orthorhombic CdTe (cadmium telluride) in Pbca, orthorhombic, (010)-oriented surface, film 9.2 angstroms in thickness by HISS+SOC => E_vac − E_VBM 5.9 eV [measured: CdTe (F-43m): ionisation energy 5.78 eV]
Sb2S3 in P21/m, sheet, 2 layers by DFT (LDA) => E_vac − E_VBM 5.1 eV
Ge3N4 (germanium(IV) nitride), (0001)-oriented slab, ≈8 Å thick, N → As substitution at the outermost N sites by DFT (LDA) => E_vac − E_VBM 5.7 eV
tetragonal F1 Mn1 O3 Sr2 in P4/nmm, tetragonal, (100)-oriented surface, film 3.8 angstroms in thickness by r²SCAN+rVV10 (remark: not the ground state) => E_vac − E_VBM 3.9 eV